First-principles data

## polar o-Hf0.5Zr0.5O2 with 6.25% of the cations replaced by Ti, (001) film at +3% biaxial strain, one quasi-random Hf15Zr15Ti2O64 cell
r²SCAN+rVV10 results
effective coordination number of Ti: 5.3
mean bond length of Ti: 1.973 Å
effective coordination number of Hf: 6.2
mean bond length of Hf: 2.130 Å
effective coordination number of Zr: 6.4
mean bond length of Zr: 2.150 Å